crystal  space group  case  method  dNN(B–S) at q = +3 [angstrom]  dNN(B–S) at q = +1 [angstrom]  dNN(B–S) at q = 0 [angstrom]  dNN(B–S) at q = -1 [angstrom]
zinc-blende SZn  F4̄3m, no. 216  Bᵢ center  HSE06  1.83  1.65  1.71  1.78